First-principles data

Within GGA-PBEsol, the monoclinic VGe₂O₆(001) surface in C2/c (7.8 Å film) is found to have an ionisation energy of 6.92 eV.

the ilmenite-type NiTiO₃(112̄0) surface (7.5 Å film) was studied in HSE (remark: not the ground state), where its ionisation energy equals 7.57 eV.

Within HSE12, a free-standing 2D crystal of orthorhombic ZrSnTe₄ in Cmc2₁ (2 layers) is found to have an ionisation energy of 4.96 eV.

the tetragonal Ag₂SiAs₂(110) surface in I4̄2d (7.2 Å film) was studied in r²SCAN+D3(BJ)-ATM, where its ionisation energy equals 5.09 eV.

Within SG4, the trigonal Li₂SrSe₂(112̄0) surface in P3̄m1 (8.6 Å film) is found to have an ionisation energy of 4.67 eV.

the hexagonal CsZnAs(112̄0) surface in P6̄m2 (8.4 Å film) was studied in r²SCAN+SOC, where its ionisation energy equals 3.38 eV.

Within r²SCAN, the monoclinic CdZn₃S₂Se₂(010) surface in Cm (9.9 Å film) is found to have an ionisation energy of 6.09 eV.

Within HSE, the (100) surface of InGa2Al2P5 in I-4m2 (7.8 Å film) is found to have an ionisation energy of 5.79 eV.

Within HSE, the monoclinic Ag₂HgSiSeTe₃(010) surface in Cm (8.8 Å film) is found to have an ionisation energy of 5.86 eV.

A neutral S vacancy (site 2 of 3) in a sheet of ZnPS3 (30-atom cell) was studied in HSE (remark: doubtful), where its ionisation energy equals 7.05 eV.

Within LAK, a sheet of Hf2ZrSe6 is found to have an ionisation energy of 6.01 eV.

the rhombohedral CdPbO₃(0001) surface in R3̄ (10.0 Å film) was studied in LDA, where its ionisation energy equals 6.54 eV.

the orthorhombic Al₂BP₃(100) surface in Imm2 (5.4 Å film) was studied in HSE, where its ionisation energy equals 5.92 eV.

A free-standing 2D crystal of monoclinic ZrSe₂I₂ in C2/m (4 layers) was studied in HSE03+SOC, where its ionisation energy equals 5.99 eV.

Within r²SCAN+D3(BJ), a free-standing 2D crystal of monoclinic ZrTi₂SnSe₈ in P2/m (2 layers) is found to have an ionisation energy of 5.87 eV.

A neutral Cl vacancy (V_Cl) in a sheet of CaMnCl₆ (32-atom cell) was studied in GGA-PBEsol, where its ionisation energy equals 6.75 eV.

the cubic MgO₂(110) surface in Pa3̄ (3.4 Å film) was studied in HISS, where its ionisation energy equals 7.83 eV.

A free-standing 2D crystal of monoclinic WMo₂S₄Te₂ in Cm (1 layer) was studied in SOGGA, where its ionisation energy equals 5.17 eV.

the monoclinic Mg₂Si₃O₈(110) surface in C2/m (14.2 Å film) was studied in GGA-PBEsol, where its ionisation energy equals 7.13 eV.

Within r²SCAN, the monoclinic ZrO₂(001) surface in C2/m (13.0 Å film) is found to have an ionisation energy of 8.34 eV.

A free-standing 2D crystal of rhombohedral MgBi₂Te₄ in R3̄m (2 layers) was studied in rev-vdW-DF2, where its ionisation energy equals 5.15 eV.

Within HISS, the monoclinic HgZn₂S₃(110) surface in P2₁ (3.8 Å film) is found to have an ionisation energy of 6.90 eV.

Within HSE, the orthorhombic Ca₂PF(010) surface in Pmmn (4.2 Å film) is found to have an ionisation energy of 2.73 eV.

The (001) surface of LiO in Pnma (9.2 Å film) was studied in HISS, where its ionisation energy equals 5.67 eV.

Within HSE, a free-standing 2D crystal of ZrTi₂Se₆ is found to have an ionisation energy of 5.69 eV.

The (100) surface of Pb4SnSe2Te3 in I4mm (4.4 Å film) was studied in r²SCAN, where its ionisation energy equals 4.86 eV.

the orthorhombic ZnGaNO(010) surface in Pmc2₁ (16.7 Å film) was studied in r²SCAN, where its ionisation energy equals 5.97 eV.

the monoclinic ordered PbS₀.₇₅Se₀.₂₅(010) surface in P2₁/m (10.5 Å film) was studied in N12, where its ionisation energy equals 4.35 eV.

Within LDA, a free-standing 2D crystal of monoclinic SnSSe in P2/m (2 layers) is found to have an ionisation energy of 6.19 eV.

the cubic RhAsS(001) surface in P2₁3 (5.8 Å film) was studied in GGA-PBEsol, where its ionisation energy equals 5.01 eV.

the monoclinic KAgInCl₆(100) surface in C2 (13.8 Å film) was studied in r²SCAN, where its ionisation energy equals 6.75 eV.

Within HSE, the (100) surface of YAuO in P4/nmm (5.7 Å film) is found to have an ionisation energy of 3.70 eV.